Simulation summary

RPBE-D3//r2SCAN+rVV10 gives AlMe2Cl adsorbed on amorphous SiO2 with 4.1 OH per nm² (0.69 intact molecules per nm²) (remark: the same calculation in r2SCAN+rVV10 missed its lab check; one small patch, and a learned potential made the glass; counts from the monomer, though the vapour can be largely dimers; the surface is metastable, as it has a lower form) an adsorption energy (negative if bound) of -1.27 eV.

RPA@PBEsol//r2SCAN+rVV10 gives MoOCl₄ on amorphous HfO₂ with 6.7 OH/nm² (0.84 intact molecules per nm²) (remark: not checked against measurements; one small patch, and a learned potential made the glass; at best metastable, as a reacted form is lower in r2SCAN+rVV10; a bond of the surface opens) an adsorption energy (negative if bound) of -1.88 eV.

HSE06-D3//r2SCAN+rVV10 predicts that AlMe2Cl adsorbed on amorphous Al2O3 with 7.2 F per nm² (coverage 0.90 per nm², intact) (remark: not checked against measurements; one small patch, and a learned potential made the glass; counts from the monomer, though the vapour can be largely dimers; the surface is metastable, as it has a lower form; a bond of the surface opens) has an adsorption energy (negative if bound) of -2.00 eV.

HSE06-D3//r2SCAN+rVV10 predicts that Si(100)-(2×1) with one NH₂ and one H on each dimer (NH₂ all on the same side of the row) and adsorbed MoO₂Cl₂ (0.85 intact molecules per nm²) (remark: not checked against measurements; at best metastable, as a reacted form is lower in r2SCAN+rVV10) has an adsorption energy (negative if bound) of -1.35 eV.